{"formula": "silicon", "case": "Y_Si center, charge 0, spin 1/2, about C1 symmetry, nucleus: Si with 3 Si at 2.32 to 2.35 Å and 1 Y at 2.80 Å, part of the defect and with the most spin", "xc": "HSE06", "remark": "sensitive to the k-mesh", "integrated spin magnetization in the atom's Voronoi volume [electrons]": 0.362, "site-projected net spin of s character (PAW sphere) [electrons]": 0.035, "PAW-sphere p spin population of the atom [electrons]": 0.129, "d contribution to the site's PAW-sphere spin magnetisation [electrons]": -0.001}